DFT results

[PBEsol] LaAuO2 [Pnnm], +1.5% (010) biaxial strain, out-of-plane dimension fixed: ΔE vs. the undeformed cell = 4.587 meV per atom, mean in-plane normal stress in the tension-positive convention = 2.943 GPa
[MACE-MPA-0 (machine-learned potential)] Zr2NiGa [P4/mmm]: average volume per atom = 18 Å3/atom